Calculated properties

Crystal	Space group	Functional	Theoretical min. direct gap [eV]
K₂Ba₂AsP	P4̄m2, No. 115	HSEsol+SOC	1.537
Na₄Ag₂PSb	Amm2, No. 38	HSE06	1.191
SnGe₃Se₃Te	Pm, No. 6	LC-ωPBE	4.509
KP₃	I4/mcm, No. 140	PBEsol+SOC	1.241